Computed values

r²SCAN+rVV10 shifted to the HSE06 gap gives TlMgTeI in P3m1 a calculated E_onset − Eg of 0.61 eV, a direct optical absorption onset E_onset at 10 μm⁻¹ of 3.28 eV, a direct optical absorption coefficient α at λ = 589 nm of 0.00 per μm and a theoretical maximum power conversion efficiency of a 0.5 μm thick solar cell from direct absorption of 4.1 %. r²SCAN+rVV10 shifted to the HSE06 gap predicts that Br6 Cs1 Na1 Sn2 in R3 has a calculated E_onset − Eg of 0.11 eV, a direct optical absorption onset E_onset at 10 μm⁻¹ of 2.94 eV, a direct optical absorption coefficient α at λ = 589 nm of 0.00 per μm and a theoretical maximum power conversion efficiency of a 0.5 μm thick solar cell from direct absorption of 13.0 %. r²SCAN+rVV10 shifted to the HSE06 gap predicts that Rb3Ce3ZrSe8 in R-3m has a calculated E_onset − Eg of 0.30 eV, a direct optical absorption onset E_onset at 10 μm⁻¹ of 4.41 eV, a direct optical absorption coefficient α at λ = 589 nm of 0.00 per μm and a theoretical maximum power conversion efficiency of a 0.5 μm thick solar cell from direct absorption of 7.9 %. r²SCAN shifted to the HSE06 gap gives Cu2 Li2 S4 U1 in C2/m a calculated E_onset − Eg of 0.11 eV and a direct optical absorption onset E_onset at 10 μm⁻¹ of 2.07 eV. r²SCAN+U shifted to the HSE06 gap gives Cs2 F12 Ni3 Pd1 in R3̄m a calculated E_onset − Eg of 0.05 eV, a direct optical absorption onset E_onset at 10 μm⁻¹ of 3.12 eV, a direct optical absorption coefficient α at λ = 589 nm of 1.6 per μm and a theoretical maximum power conversion efficiency of a 0.5 μm thick solar cell from direct absorption of 24.1 %. r²SCAN+rVV10 shifted to the HSE06 gap gives Cs2Ca2NpS6 in C2/m a calculated E_onset − Eg of 0.14 eV, a direct optical absorption onset E_onset at 10 μm⁻¹ of 2.18 eV, a direct optical absorption coefficient α at λ = 589 nm of 2.5 per μm and a theoretical maximum power conversion efficiency of a 0.5 μm thick solar cell from direct absorption of 21.3 %. r²SCAN+rVV10 shifted to the HSE06 gap predicts that Au2 Cu1 In1 O6 in C2/c has a calculated E_onset − Eg of 0.24 eV, a direct optical absorption onset E_onset at 10 μm⁻¹ of 2.24 eV, a direct optical absorption coefficient α at λ = 589 nm of 2.2 per μm and a theoretical maximum power conversion efficiency of a 0.5 μm thick solar cell from direct absorption of 17.8 %. r²SCAN+rVV10 shifted to the HSE06 gap predicts that KLiNpSe3 in P21/m has a calculated E_onset − Eg of 0.32 eV, a direct optical absorption onset E_onset at 10 μm⁻¹ of 2.65 eV, a direct optical absorption coefficient α at λ = 589 nm of 0.00 per μm and a theoretical maximum power conversion efficiency of a 0.5 μm thick solar cell from direct absorption of 12.9 %. r²SCAN+rVV10 shifted to the HSE06 gap gives Ga2 Mg2 S1 Se4 in P3̄m1 a calculated E_onset − Eg of 0.85 eV, a direct optical absorption onset E_onset at 10 μm⁻¹ of 3.45 eV, a direct optical absorption coefficient α at λ = 589 nm of 0.47 per μm and a theoretical maximum power conversion efficiency of a 0.5 μm thick solar cell from direct absorption of 14.5 %. r²SCAN shifted to the HSE06 gap predicts that Cu1 Pd1 S3 Sb1 in P2₁2₁2₁ has a calculated E_onset − Eg of 0.20 eV, a direct optical absorption onset E_onset at 10 μm⁻¹ of 1.66 eV, a direct optical absorption coefficient α at λ = 589 nm of 31 per μm and a theoretical maximum power conversion efficiency of a 0.5 μm thick solar cell from direct absorption of 28.3 %. r²SCAN shifted to the HSE06 gap gives LaRhO3 in Cmcm a calculated E_onset − Eg of 0.22 eV, a direct optical absorption onset E_onset at 10 μm⁻¹ of 3.44 eV, a direct optical absorption coefficient α at λ = 589 nm of 0.00 per μm and a theoretical maximum power conversion efficiency of a 0.5 μm thick solar cell from direct absorption of 8.0 %. r²SCAN+U shifted to the HSE06 gap predicts that Bi1 Cr1 O6 Ta1 in Cmm2 has a calculated E_onset − Eg of 0.66 eV, a direct optical absorption onset E_onset at 10 μm⁻¹ of 3.06 eV, a direct optical absorption coefficient α at λ = 589 nm of 6.8 per μm and a theoretical maximum power conversion efficiency of a 0.5 μm thick solar cell from direct absorption of 14.3 %.